Simulation summary

r²SCAN+rVV10 gives the reaction Hf(NEtMe)4 → C12H31HfN4* + H* (by C-H scission; Hf(NEtMe)4 = tetrakis(ethylmethylamido)hafnium) at a full inhibitor layer of acetylacetone (enol) (bound by Hacac → C5H7O2* + ½ H2; 2.5 per nm²) on pristine Ru(0001) (A = 1.57 nm² per cell) (remark: an unconfirmed saddle; the inhibitors move aside, over an unknown barrier) a Bader charge of the reacting Ru atom at the transition state of 0.02 e, a Bader charge of the reacting C atom at the transition state of 0.64 e and a Bader charge of the reacting H atom at the transition state of -0.21 e.